Relaxed structures from a DFT study of the aqueous equilibrium [Ce(H2O)8]³⁺ + C2H3O3⁻ ⇌ [Ce(C2H3O3)(H2O)7]²⁺ + H2O; ligand, in any protonation state: glycolate

They can include metastable forms and fragments. Learned potentials proposed many of the starting structures.

A dissolved species with 12 outer waters (2 C, 1 Ce, 43 H and 23 O atoms, charge +2, doublet), relaxed in B3LYP-D4 in a continuum of water:
69
pbc="F F F"
Ce 0.383 -0.084 -0.946
O -3.329 -0.792 0.449
C -3.68 -1.891 -0.377
C -2.583 -2.18 -1.396
O -1.552 -1.455 -1.385
O -2.772 -3.131 -2.197
H -3.834 -2.805 0.224
H -4.615 -1.691 -0.928
O 1.199 -2.553 -1.45
O 2.255 -0.927 0.658
O -1.851 1.269 -0.727
O 2.819 0.451 -1.912
O 1.09 1.877 0.64
O 0.268 2.205 -2.371
O 0.21 -0.529 -3.506
O -0.739 -0.725 1.311
H -4.055 -0.617 1.1
H 1.196 -3.172 -0.676
H 0.645 -2.961 -2.155
H 1.951 -1.374 1.48
H 2.904 -0.248 0.914
H -2.489 0.629 -0.343
H -1.929 2.088 -0.187
H 3.325 0.872 -1.18
H 3.258 -0.421 -2.085
H 0.738 1.722 1.554
H 0.82 2.784 0.372
H 0.876 2.129 -3.148
H -0.63 2.203 -2.739
H 0.081 -1.472 -3.748
H 0.883 -0.152 -4.096
H -0.624 0.021 1.954
H -1.705 -0.803 1.123
O 2.119 1.573 -4.252
H 2.607 1.229 -3.463
H 2.718 2.188 -4.701
O 0.303 4.223 -0.546
H 0.858 5.002 -0.699
H 0.347 3.668 -1.362
O -1.742 3.289 3.477
H -2.612 3.046 3.829
H -1.892 3.461 2.516
O 3.755 1.48 0.473
H 2.843 1.826 0.633
H 4.372 2.17 0.757
O -5.317 -0.335 2.23
H -5.681 0.563 2.181
H -5.027 -0.43 3.151
O 0.992 -2.275 2.727
H 0.211 -1.849 2.302
H 1.15 -1.749 3.54
O 1.307 -0.419 4.826
H 0.892 -0.618 5.681
H 2.219 -0.169 5.046
O -2.013 3.633 0.749
H -2.759 4.187 0.474
H -1.217 4.025 0.316
O -0.421 -3.236 -3.562
H -0.359 -3.99 -4.166
H -1.325 -3.272 -3.144
O 3.683 -2.064 -2.443
H 2.821 -2.374 -2.066
H 4.362 -2.408 -1.843
O 1.235 -4.216 0.724
H 1.263 -3.645 1.521
H 2.053 -4.736 0.756
O -0.028 1.234 3.007
H 0.412 0.793 3.765
H -0.644 1.931 3.342
